Computed values

HISS predicts that substitutional C on an O site near the amorphous HfO2/amorphous InGa3Zn2O8 interface (6.8 Å into the amorphous InGa3Zn2O8 from interface 2) (remark: one site in one model; a metastable level in HSE06; the glass itself may hold the carrier; the same calculation in HSE06 missed its lab check) has a defect level (0/-1) above EV of a-InGa3Zn2O8 of 3.26 eV.